Computed values

tetragonal IrTi by r2SCAN → Im ε_inter at ħω = 0.5 eV 5.2, Im ε_inter at ħω = 0.75 eV 6.3, Im ε_inter at ħω = 1 eV 6.5, Im ε_inter at ħω = 1.25 eV 13, Im ε_inter at ħω = 1.5 eV 19, Im ε_inter at ħω = 2 eV 26
Cu₂La₂Pd (No. 12) by r2SCAN → Im ε_inter at ħω = 3 eV 11, Im ε_inter at ħω = 5 eV 6.0
Sc6Ni2Si (Immm) by r2SCAN → Im ε_inter at ħω = 0.5 eV 74, Im ε_inter at ħω = 0.75 eV 48, Im ε_inter at ħω = 1 eV 36, Im ε_inter at ħω = 1.25 eV 30, Im ε_inter at ħω = 1.5 eV 24, Im ε_inter at ħω = 2 eV 17
CEr₅Ge₃ (No. 193) by r2SCAN → Im ε_inter at ħω = 0.5 eV 23, Im ε_inter at ħω = 0.75 eV 16, Im ε_inter at ħω = 1 eV 22, Im ε_inter at ħω = 1.25 eV 28, Im ε_inter at ħω = 1.5 eV 18, Im ε_inter at ħω = 2 eV 13